Task: estimate the PBEsol result for a neutral Mg vacancy (next to 1 Ca, 12 Mg and 1 Pd) in CaMg11Pd (C2/m) (52-atom cell, from the pure elements).
Answer: E_form 0.89 eV

Task: estimate the HSEsol+SOC result for anti-K2NiF4-type K4OBr2 (100) (10.2 Å film).
Answer: CBM depth below vacuum 1.31 eV

Task: estimate the HSE06 result for a mercury-on-zinc substitution (Hg_Zn) in triclinic BaZnP2O7 (P-1) (1 in 4).
Answer: lattice parameter a 5.430 Å, b-axis length 7.453 Å, unit-cell parameter c 7.611 Å, ⟨d_NN⟩ (dopant site, 5-fold coordination) 2.309 Å and change in cell volume per atom 1.340 %

Task: estimate the r²SCAN result for the neutral indium vacancy (V_In) (site 3 of 5) in orthorhombic ordered InP0.5As0.5 (Pmm2) (32-atom cell).
Answer: mean radial shift ⟨Δr⟩ of the defect's first neighbours (negative if inward) -0.222 Å and maximum host-atom displacement 0.429 Å